Computed values

Calculations on Cs3K3H4F2 (C2) with r2SCAN+D3(BJ)-ATM+SOC yield an atomic volume of 25.3 Å³ per atom. Calculations on Cr substituting for Pd in PdSnF6 (P-31c) (1 in 6) with r²SCAN (remark: doubtful: the cells may be in different spin or electronic states, so their differences needn't come from the stated change) yield a net μ_spin per cell of 6 μB. Calculations on the (100) surface plane of SmNi2Ge2 (I4/mmm) (4.1 Å film) with r²SCAN yield an E_vac − E_F of 3.94 eV. Calculations on the (110) surface plane of Pt8Pd (I4/mmm) (5.9 Å film) with GGA-PBEsol yield a γ_surf of 2.25 J/m^2. With GGA-PBEsol, we obtain for Ti6In2O (P-3m1) an electronic density of states near the Fermi level (within about 0.2 eV) of 1.109 states/eV per atom. With HSE, we obtain for ordered LaSe1.5S0.5 (Imm2) a theoretical density of 5.234 g/cm^3, an average distance from each atom to its closest neighbor of 2.699 Å, a cell parameter a of 4.294 Å, a lattice parameter b of 13.76 Å, a cell length c of 5.873 Å and an average distance from Se to the nearest atom of 2.699 Å. With GGA-PBEsol, we obtain for BaY2SeS2 (C2/m) an E_f of -2.06 eV per atom. With LDA, we obtain for a slab cut parallel to the (101) plane of VCu2 (about 10 Å thick ({331} on the underlying cubic axes), with Au for the outermost Cu) an electronic density of states near the Fermi level (within about 0.2 eV) of 1.029 states/eV per atom and a maximum site-projected spin moment of 0.002 μB. With HSE, we obtain for the point defect V_La (q = 0) in MgLa2Ni3Sb4 (P-4m2) (30-atom cell, from the pure elements) (remark: doubtful: it includes the strain energy of another functional's geometry) a ΔE_f of 3.82 eV. Calculations on a two-dimensional crystal of ZnPS3 (R-3) (1 layer) with rev-vdW-DF2 yield a conduction band minimum below the vacuum level of 4.01 eV. Calculations on Ca2ZrPbO6 (R3) with HSE yield an E_f of -2.56 eV per atom. Calculations on the point defect Nb_Ti (14-fold site) in Ti2Pt2Cu2InAl (P-4m2) (1 in 8) with LDA yield an electronic density of states near the Fermi level (within about 0.4 eV) of 0.406 states/eV per atom.